First-principles data

clean monoclinic HfO2(001) surface, F atom (in C5HF6O2; bonded to C, and to Hf of the surface) of reacted hexafluoroacetylacetone (enol) (split into C5HF6O2 (on Hf and O) and H (on O)), adsorbed at an areal density of 0.95/nm² by PBEsol ΔSCF on r2SCAN+rVV10 geometries (remark: its lab check passed, but had no case like this; the surface is metastable, as it has a lower form; other products may be lower) → E_B(F 1s) (adsorbate-free surface E_vac = 0, calibrated to one experimental line) 693.16 eV